Computed values

Within r2SCAN, Pa2IrS6 in P21/c, No. 14 is found to have a formation enthalpy of -1.47 eV atom⁻¹.
Pd2RuF8 in C2/m was studied in r2SCAN, where its formation enthalpy equals -1.64 eV atom⁻¹.
Y5Rh4Ge10 in P4/mbm, No. 127 was studied in r2SCAN, where its formation enthalpy equals -0.86 eV atom⁻¹.
Within r2SCAN+rVV10, La4Mn3Sb8 in I-42m is found to have a formation enthalpy of -0.92 eV atom⁻¹.